Calculated properties

r2SCAN run on monoclinic CsRbLi4I6 [No. 12] finished: d_avg (I site to first-shell neighbours) = 2.946 Å
r2SCAN+D3(BJ) run on monoclinic BiRhI6 [No. 5] finished: d_avg (I site to first-shell neighbours) = 2.700 Å